Formula, System, Method, Remark, Result
α-cristobalite SiO2(101) with 2.4 OSiMe3 and 2.4 OH per nm², "Hf atom (in a molecule with no bond to the surface; bonded to 3 N and 5 C) of intact adsorbed HfCp(NMe2)3, coverage 0.61 per nm²", HSE06 ΔSCF on r2SCAN+rVV10 geometries, "its lab check passed, but had no case like this; one of several forms of this termination; its calibration, in a metal, may not carry over; less sure for a transition metal in a compound", "core-level Hf 4f7/2 binding energy (from the vacuum level of the adsorbate-free surface, calibrated to one measured line) 19.68 eV"
BH2OC(CH3)(CHC(CH3)(O))(a) → BHOC(CH3)(CHC(CH3)(O))(a) + H(a) on iridium(211), -, optB88-vdW//rev-vdW-DF2, "the same calculation in rev-vdW-DF2 missed its lab check; a bond is so stretched that an adsorbate may be little more than its pieces; a lower, chelated state may have been missed; the path may not begin at the reactant's pose; no saddle, as the path falls straight to the products", energy of the proposed path's top above the adsorbed reactant 0.11 eV
bare monoclinic HfO2(-111), "O atom (bonded to C) of intact adsorbed CO, coverage 0.76 per nm²", r2SCAN+rVV10, -, bond length O-C 1.12 Å; height above the adsorbate-free surface's top heavy atom 2.3 Å
gaseous Te(SMe)2, name: bis(methanethiolato)tellurium, binary-encounter-Bethe (BEB) theory on G0W0 levels//ωB97X-D3(BJ), not checked against measurements, "electron-impact ionization rate coefficient (Maxwellian electrons, kT = 2 eV) 1.3e-15 m³/s; electron-impact ionization rate coefficient (Maxwellian electrons, kT = 3 eV) 7.9e-15 m³/s; electron-impact ionization rate coefficient (Maxwellian electrons, kT = 5 eV) 4.1e-14 m³/s; electron-impact ionization rate coefficient (Maxwellian electrons, kT = 10 eV) 1.8e-13 m³/s"